Computed values

When tetragonal Zn$_{14}$AgPd [P4/mmm, no. 123] is calculated with r2SCAN, the resistivity times mean free path along worst axis is 10.8 ×10⁻¹⁶ Ω m².

We ran r2SCAN on triclinic C$_{16}$H$_{13}$FO$_{2}$S [P-1, no. 2] and found that its r2SCAN gap without the coupling is 2.85 eV.

We ran r2SCAN+U on monoclinic KMnF$_{4}$·H$_{2}$O [C2/c, no. 15] and found that its mean electron mass is 23.00 electron masses.

When rhombohedral Tl$_{2}$CsAsCl$_{6}$ [R-3, no. 148] is calculated with r2SCAN+rVV10, the distance to the next valence band is 0.47 eV.

We ran r2SCAN on orthorhombic MgBa$_{3}$ [Cmcm, no. 63] and found that its site moments (Mg) is -0.19 μB.

When tetragonal Al$_{2}$PtIr [P4/mmm, no. 123] is calculated with r2SCAN, the electrons per atom (filled shells, Pt 5d) is 9.1, the band centre from the Fermi level (filled shells, Pt 5d) is -4.73 eV, the electrons per atom (filled shells, Ir 5d) is 8.2, the band centre from the Fermi level (filled shells, Ir 5d) is -3.94 eV, the electrons per atom (filled shells, Al 3p) is 2.2 and the band centre from the Fermi level (filled shells, Al 3p) is -5.56 eV.

When triclinic Cu$_{6}$MnCm$_{4}$S$_{10}$ [P-1, no. 2] is calculated with r2SCAN, the mean Bader charge (Cu) is 0.47 e, the mean Bader charge (Mn) is 1.26 e, the mean Bader charge (Cm) is 1.84 e and the mean Bader charge (S) is -1.14 e.

We ran r2SCAN on cubic Mg$_{23}$Th$_{6}$ [Fm-3m, no. 225] and found that its energy of formation is 0.0 eV per atom.

When CaYMo2O6 [Pm] is calculated with r2SCAN+U shifted to the HSE06 gap, the refractive index at 589 nm (at 10° from c) is 1.98, the refractive index at 589 nm (along b) is 2.23 and the refractive index at 589 nm (nearly perpendicular to the bc plane) is 2.66.

We ran r2SCAN+U on monoclinic CoSrSbO$_{5}$ [C2/c, no. 15] and found that its volume is 13 Å³ per atom.

When orthorhombic CsHPo [Amm2, no. 38] is calculated with r2SCAN+rVV10, the states at Fermi level with spin-orbit coupling is 0.50 per eV per atom.

We ran r2SCAN on tetragonal AuPt$_{3}$Sr$_{2}$Si$_{4}$ [P-4m2, no. 115] and found that its states at the Fermi level per eV per atom of its element (Sr 4d) is 0.40, its states at the Fermi level per eV per atom of its element (Pt 5d) is 0.24, its states at the Fermi level per eV per atom of its element (Au 5d) is 0.14 and its states at the Fermi level per eV per atom of its element (Si 3p) is 0.43.

We ran r2SCAN+rVV10 shifted to the HSE06 gap on tetragonal Sn$_{2}$Cs$_{3}$Br$_{7}$ [I4/mmm, no. 139] and found that its refractive index at 589 nm (across c) is 2.57 and its refractive index at 589 nm (along c) is 2.33.

When SrAs3 [C2/m] is calculated with r2SCAN+rVV10, the hole mass (along b) is 0.19 m_e, the hole mass (at 3° from the normal to the ab plane) is 1.0 m_e and the hole mass (at 3° from a) is 6.6 m_e.

We ran r2SCAN+rVV10 on hexagonal Mo$_{2}$WSe$_{6}$ [P-6m2, no. 187] and found that its distance to the next valence band is 0.21 eV.

When monoclinic WIrTe$_{4}$ [Cm, no. 8] is calculated with r2SCAN+rVV10, the hole mass (at 12° from the normal to the bc plane) is 0.51 m_e, the hole mass (at 12° from c) is 0.89 m_e and the hole mass (along b) is 1.5 m_e.

We ran r2SCAN+rVV10 on triclinic C$_{30}$H$_{48}$O$_{2}$ [P-1, no. 2] and found that its electron mass (at 2° from a) is 5.5 m_e and its electron mass (at 18° from c) is 28 m_e.

When C14H12CaN2O10 [P-1] is calculated with r2SCAN+rVV10 shifted to the HSE06 gap, the refractive index at long wavelengths is 1.72, the electronic permittivity is 2.95, the refractive index at 589 nm is 1.77, the birefringence at long wavelengths is 0.217, the birefringence at 589 nm is 0.253 and the Abbe number is 19.

When monoclinic AuPd$_{3}$B [C2/m, no. 12] is calculated with r2SCAN, the mean Bader charge (Pd) is -0.07 e, the mean Bader charge (Au) is -0.12 e and the mean Bader charge (B) is 0.33 e.

When trigonal AlNiCuF$_{6}$ [P-31c, no. 163] is calculated with r2SCAN+U, the electrons per atom (filled shells, Cu 3d) is 9.9, the band centre from the valence band top (filled shells, Cu 3d) is -0.34 eV, the electrons per atom (filled shells, Ni 3d) is 8.2, the band centre from the valence band top (filled shells, Ni 3d) is -5.68 eV, the electrons per atom (filled shells, Al 3p) is 0.5 and the band centre from the valence band top (filled shells, Al 3p) is -8.68 eV.

When monoclinic CrMgBaF$_{7}$ [P2$_{1}$/c, no. 14] is calculated with r2SCAN+U, the shear modulus is 34.4 GPa, the Young's modulus is 87.5 GPa, the Poisson ratio is 0.27, the density is 4.46 g/cm³, the hydrostatic bulk modulus is 63.8 GPa and the universal anisotropy index is 0.50.

We ran r2SCAN on hexagonal TaTi$_{2}$B$_{6}$ [P6/mmm, no. 191] and found that its mean interband ε2 from 800 to 2500 nm is 19.

When tetragonal AlPd$_{5}$Mg$_{4}$ [P4/mmm, no. 123] is calculated with r2SCAN, the unscreened plasma energy of free electrons is 6.35 eV, the least unscreened plasma energy over polarisations is 6.18 eV, the lowest plasmon is 14.81 eV, the plasmonic quality −ε1/ε2 at 633 nm is 1.3, the sunlight absorbed by an opaque piece is 26 % and the daylight through a 10 nm film is 45 %.

When triclinic GaMn$_{2}$ZnO$_{6}$ [P1, no. 1] is calculated with r2SCAN+U, the mean Bader basin volume (Zn) is 9.0 Å³, the mean Bader basin volume (Mn) is 7.3 Å³, the mean Bader basin volume (Ga) is 7.1 Å³ and the mean Bader basin volume (O) is 11.3 Å³.